Calculated properties

Within r²SCAN+rVV10, AuSr$_{12}$Tl$_{11}$Br$_{24}$Cl$_{12}$ (space group Imm2) is found to have a mean atomic volume of 33.2 Å3/atom.
Within r²SCAN+rVV10, Al$_{2}$Ga$_{2}$Zn$_{15}$HgS$_{16}$Cl$_{12}$ (space group P-4) is found to have a mean atomic volume of 21.8 Å3/atom.
Within r²SCAN+rVV10, Sc$_{4}$Cs$_{2}$O$_{7}$ (space group C2/m) is found to have a mean atomic volume of 15.6 Å3/atom.
Within DFT-r2SCAN, Li2Nb3Ga7O2 (space group P2/c) (no spin) is found to have a mean atomic volume of 13.6 Å3/atom.
palladium(II) disulfate (space group Cmcm) was studied in r²SCAN+rVV10, where its mean atomic volume equals 12.8 Å3/atom.
AlGeTe (space group R-3m) was studied in r²SCAN+rVV10, where its mean atomic volume equals 28.0 Å3/atom.
Within DFT-r2SCAN, NbMnCo2 (space group P4/mmm) is found to have a mean atomic volume of 13.3 Å3/atom.
Within r²SCANh, ErB3C3 (space group P-62m) is found to have a mean atomic volume of 11.1 Å3/atom.